Calculated properties

Task: estimate the HSE06 on r2SCAN geometries result for an O atom (bonded to 1 In, 1 Ga and 1 Zn; 3.51 Å from the defect) at an O vacancy (charge +2; the missing O was bonded to 1 In, 1 Ga and 2 Zn; nearest metals Ga at 2.0 Å, Zn at 2.1 Å, Zn at 2.5 Å, In at 2.7 Å and Ga at 3.5 Å) in In-Ga-Zn oxide (amorphous, 1:3:2 metal atomic ratio) (remark: such values missed their lab check; a learned potential made the glass; includes a lasting rearrangement of the glass).
Answer: ¹⁷O QCC (C_Q) 4.28 MHz